DFT results

Q: What does DFT (r2SCAN) give for an In atom (bonded to 6 O; 3.16 Å from the defect) at an O vacancy holding two H (charge +2; as one H on metal and a hydroxyl; the missing O was bonded to 3 In and 1 Zn; nearest metals In at 2.0 Å, In at 2.3 Å, In at 2.4 Å, Zn at 2.4 Å and Zn at 3.0 Å) in amorphous InGaZnO4 (remark: such values missed their lab check, which had only other elements; a learned potential made the glass)?
A: The quadrupole coupling constant C_Q of ¹¹⁵In is -140 MHz and the asymmetry ηQ of the quadrupole coupling tensor is 0.68.

Task: estimate the DFT (r2SCAN) result for layered hexagonal Ga0.75Sc0.25N alloyed with La (2.08% of the cation sublattice), flat layers imposed (no applied stress, one SQS realization with cell contents Ga35Sc12LaN48) (remark: not checked against measurements).
Answer: relative energy with respect to the wurtzite phase 280.8 meV per formula unit